{"compound": "alpha-quartz SiO2", "space_group": "P3221", "system": "Se on O's site, charge +1, spin 1/2, about C1 symmetry", "method": "PBEsol on HSE06 geometries", "N↑ − N↓ summed over all O atoms [electrons]": 0.26, "N↑ − N↓ summed over all Se atoms [electrons]": 0.73, "N↑ − N↓ summed over all Si atoms [electrons]": 0.01}